Within BLYP, the neutral point defect Rb_Cs in Cs₂RbGaF₆ (space group #225) (40-atom supercell) is found to have a computed largest eigenvalue gap in the neighborhood of the Fermi level of 6.218 eV and a computed electronic gap between occupied and empty levels of 6.218 eV.

Cd₅HgS₄Te₂ (space group #1) was studied in HISS, where its computed largest eigenvalue gap in the neighborhood of the Fermi level equals 1.141 eV and its computed electronic gap between occupied and empty levels equals 1.141 eV.

The point defect P_O (site 2 of 3) in calcium selenite (space group #14) (1 of 24 replaced) was studied in HSE06, where its computed largest eigenvalue gap in the neighborhood of the Fermi level equals 2.219 eV, its computed electronic gap between occupied and empty levels equals 2.177 eV, its net μ_spin per cell equals 1 μB and its maximum spin magnetic moment on a single atom equals 0.405 μB.

Within LDA, CsGeBrI₂ (space group #1) is found to have a computed largest eigenvalue gap in the neighborhood of the Fermi level of 0.480 eV and a computed electronic gap between occupied and empty levels of 0.480 eV.